Within r2SCAN+rVV10, Pm-3m YB6(111) on Pnma GeS(100) is found to have a shortest distance across of 2.14 Å and an interface dipole of 0.06 eV. Within r2SCAN+rVV10, cubic HfRu(111) deposited on trigonal TiS₂(0001) is found to have a shortest distance across of 2.29 Å and an interface dipole of -1.76 eV. Within r2SCAN+rVV10, Fm-3m Co2FeAl(100) on Pm-3m KMgF3(100) is found to have a shortest distance across of 2.20 Å and an interface dipole of 1.39 eV. cubic Ge(111) deposited on rhombohedral Bi₂Se₃(0001) was studied in r2SCAN+rVV10, where its shortest distance across equals 2.55 Å. Within r2SCAN+rVV10, fcc Co(100) deposited on hexagonal AlN(101̄0) is found to have a shortest distance across of 2.05 Å and an interface dipole of 0.33 eV. Fm-3m Co2MnSi(110) on P-4m2 Si3Ge(112) [diamond structure (110)] was studied in r2SCAN+rVV10, where its shortest distance across equals 2.22 Å and its interface dipole equals -0.01 eV. hexagonal WN(101̄0) deposited on orthorhombic YAlO₃(100) was studied in r2SCAN+rVV10, where its shortest distance across equals 1.98 Å and its interface dipole equals 1.44 eV. orthorhombic CaBr₂(110) deposited on rhombohedral B(101̄1) was studied in r2SCAN+rVV10, where its shortest distance across equals 2.01 Å.